DFT results

PbMnBr<sub>4</sub> [P2/m], two-dimensional crystal, 1-layer slab by HISS => highest spin magnetic moment among all atomic sites 4.716 μB
Mn<sub>2</sub>Cr<sub>3</sub>FeO<sub>8</sub> [R-3m] by DFT-PBEsol => highest spin magnetic moment among all atomic sites 3.701 μB
B8 barium oxide, tungsten-on-barium substitution, substituted fraction x = 1/18 by DD-r2SCANH (remark: doubtful: differences from other cells or methods may come from unequal k-meshes, smearings or other settings) => highest spin magnetic moment among all atomic sites 1.419 μB
Mg<sub>2</sub>MnGaN<sub>4</sub> [Pmn2<sub>1</sub>], (010) slab, d<sub>slab</sub> = 11.4 Å by SCAN => highest spin magnetic moment among all atomic sites 1.793 μB
rock-salt neptunium monotelluride by HISS => highest spin magnetic moment among all atomic sites 3.788 μB
CdCo<sub>2</sub>F<sub>6</sub> [P-31m], (10-10) slab, d<sub>slab</sub> = 17.9 Å by DFT-HSE06 => highest spin magnetic moment among all atomic sites 2.738 μB
PdCo2Ta4Se12, sheet by DFT-r2SCAN => highest spin magnetic moment among all atomic sites 0.039 μB
cubic perovskite BaMoO3 [Pm-3m], Cr substituting for Mo, 1 in 8 by DFT-r2SCAN => highest spin magnetic moment among all atomic sites 2.450 μB
CsMnAs [P4/nmm], Al substituting for Mn, 1 in 8 by SOGGA11 => highest spin magnetic moment among all atomic sites 3.527 μB
Pb<sub>13</sub>SbSn<sub>2</sub>S<sub>16</sub> [P1] by DFT-r2SCAN (remark: doubtful) => highest spin magnetic moment among all atomic sites 0.071 μB
Ba2V3O9 [P21] by r2SCAN+D3(BJ)-ATM => highest spin magnetic moment among all atomic sites 0.768 μB
copper molybdate-III [P-1], (001) slab, d<sub>slab</sub> = 5.8 Å by DFT-r2SCAN (remark: not the ground state; doubtful: two programs disagree under PBEsol) => highest spin magnetic moment among all atomic sites 0.676 μB